formula, symmetry, case, theory, result, expt.
CdSc₂O₄, Fd3̄m, -, r2SCAN meta-GGA, volume 13.0 Å³/atom, -
SnHBr2(CH3), -, -, Quantum ESPRESSO (B86bPBE-XDM), lattice energy of the crystal (UL) 73.1 kJ/mol; Vm 86.8 cm³/mol, -
Li₄TaN₃, Ibca, -, HSE06 hybrid DFT, computed electronic band gap 3.82 eV, -
strained NiO/NiO/NiO/Pd(100) system (ε = −2%), -, -, VASP (PBE+U), WF 4.13 eV; ordering energy E_order 82.9 meV; interfacial separation energy 0.783 J/m2, -
Cs₃C₈, P6̄m2, -, r2SCAN+rVV10, volume 30.0 Å³/atom, -
(100) BaNiC surface, Pnma, -, r2SCAN meta-GGA, work function 1.31 eV, -
"Al2O3: α-Al2O3 with 1 C and 2 H added, structure 656609", -, -, r2SCAN meta-GGA, energy relative to the starting structure -7.60 eV, -
antifluorite rubidium monoxide, Fm3̄m, -, r2SCAN+rVV10, ΔHf -1.12 eV/atom, formation enthalpy -78.9 kcal/mol (marked doubtful in source)
ordered Ba₀.₂Sr₀.₈O, I4/m, -, DD-RSH-CAM with spin-orbit coupling, "computed bandgap difference (lowest direct − fundamental, DD-RSH-CAM) 0.00 eV", -
Sn2OS, P4/nmm, (001) surface, "HSE06, with the vacuum from r2SCAN+rVV10", ionization potential from the HSE06 hybrid functional 4.67 eV; HSE06 electron affinity of the most stable surface 3.05 eV, -
lithium orthothiosilicate, Pnma, -, r2SCAN+rVV10, total magnetic moment per atom 0.00 μB per atom, -
Ti₄Cd₅N₃, R3̄m, -, r2SCAN meta-GGA, volume 14.7 Å³/atom, -